First-principles data

Ba3MgRu2O9 in #164, at a temperature of 300 K / r2SCAN meta-GGA / cubic-to-harmonic force ratio in percent at classical thermal displacements 15 / 100 × τ_4ph⁻¹/τ_total⁻¹ for heat-carrying modes 4 / coherence contribution to lattice thermal conductivity in percent 5
FrZnI3 in #36 / r2SCAN+rVV10 / Fr phonon band center 34 cm⁻¹ / Zn phonon band center 139 cm⁻¹ / I phonon band center 72 cm⁻¹